Computed values

Compound; Space group; System; Functional; Result
baddeleyite-type hafnium(IV) oxide; -; Sr–H complex (Sr_{Hf}–Hᵢ), charge -1, C1 symmetry, local vibrational mode: the 2nd highest of 2, a bend or wag of H across its bond to O; r²SCAN; change in harmonic vibrational frequency on ¹⁸O labelling of one ¹⁶O lying 0.97 Å from the H of the defect -3.2 1/cm
α-quartz silicon(IV) oxide; P3₂21, trigonal; C–H complex (C_{Si}–Hᵢ), charge +1, C1 symmetry, local vibrational mode: the highest of 6, mainly a stretch of O-H; r²SCAN; "Δω_harm (H→D at the defect) -1002.5 1/cm; H/D wavenumber ratio in the harmonic approximation on deuteration of the defect 1.373; change in harmonic vibrational frequency on ¹⁸O labelling of one ¹⁶O lying 0.97 Å from the H of the defect -12.0 1/cm"